First-principles data

- Mg substituting for Al at the coincidence interface of RuAl(110) with O-terminated α-quartz SiO2(0001), one solute atom per 1.26 nm², matched at 10:6 surface cells, rotated by 0°, SiO2 strained by 1.1% and -1%: DFT (r2SCAN) (remark: not checked against measurements; an idealized interface, with no sites tried inside the SiO2; the partner has distorted; may not be fully relaxed; the host has moments that may be an artifact; the interface was relaxed in a higher electronic state) segregation energy from a substitutional site in bulk RuAl (negative if bound) (most stable site) -2.30 eV
- Al substituting for Ru at the Σ3 (112)[1-10] symmetric tilt grain boundary in RuAl with the CsCl structure, substituting on the most open Ru site, one antisite atom per 0.87 nm²: DFT (r2SCAN) (remark: not checked against measurements; the host has moments that may be an artifact) segregation energy from a substitutional site in bulk RuAl (negative if bound) -0.12 eV